Q: What does DFT-r2SCAN give for neutral antisite Pd on the Cu sublattice in CuPdSn₄ (Fmmm) (24 atoms per supercell)?
A: The DOS within ~0.4 eV of E_F is 0.394 states/eV per atom.

Q: What does DFT-r2SCAN give for Ba₂O₆RuTi (I4/mmm)?
A: The a is 5.653 Å and the unit-cell edge length c is 7.994 Å.

Q: What does DFT-PBEsol give for the (0 1 0) surface plane of MoPt2-type Pt₂W (5.9 Å thick)?
A: The workfunction is 5.13 eV.

Task: estimate the DFT-r2SCAN result for the (1 1 0) surface plane of laurionite-type HIOSr (9.2 Å thick).
Answer: computed E_g^dir 4.086 eV

Task: estimate the DD-r2SCANH result for a Cl-on-F substitution (site 1 of 3) in Cs₃F₆Y (P1̄) (1 in every 18 substituted).
Answer: computed widest band gap in the vicinity of the Fermi level 9.945 eV and computed HOMO-LUMO energy gap ΔE_HL 9.945 eV

Q: What does vdW-DF2 give for the (001) surface of Nb2V2C3 (C2/m) (14.9 Å film)?
A: The workfunction is 4.24 eV.

Q: What does DFT (LDA) give for a neutral Se monovacancy in a sheet of Ge₂SSe (32 atoms per supercell)?
A: The electron affinity is 3.99 eV.

Task: estimate the DFT-PBEsol result for the (10-11) surface of Na4BaAs2 (R-3m) (12.8 Å film).
Answer: electron affinity 1.41 eV

Q: What does DFT-r2SCAN give for GaNbO₄ (I4̄)?
A: The a is 5.971 Å and the unit-cell edge length c is 8.440 Å.

Task: estimate the HSE06+D3(BJ) result for neutral antisite S on the Te sublattice (next to 3 W) in S₃TeVW (P3m1) (36 atoms per supercell).
Answer: net spin magnetisation per cell 6.401 μB and maximum site-projected spin moment 1.277 μB

Task: estimate the PET-OMat-S (machine-learned potential) result for the (1 0 0) surface plane of Ag₂SnZn₂ (P4/mbm) (3.9 Å thick).
Answer: γ_surf 0.63 J/m2

Q: What does DFT-PBEsol give for neutral antisite Tl on the Ca sublattice in CaTl₃ (Pm3̄m) (32 atoms per supercell)?
A: The DOS within ~0.4 eV of E_F is 0.514 states/eV per atom.

Task: estimate the DFT-r2SCAN result for the (1 1 0) surface plane of Ir₃Pt (P4/mmm) (3.8 Å thick).
Answer: workfunction 5.84 eV

Task: estimate the r2SCAN+D3(BJ) result for the (112̄0) surface plane of CeN₂Sr (R3̄m) (10.8 Å thick).
Answer: γ_surf 1.52 J/m2

Q: What does DFT-HSE06 give for Ru2Co3Ni (P3m1)?
A: The maximum site-projected spin moment is 2.168 μB.

Task: estimate the r2SCAN-L result for Al₂₃Cu₄GaTi₄ (Fmmm).
Answer: DOS within ~0.4 eV of E_F 0.356 states/eV per atom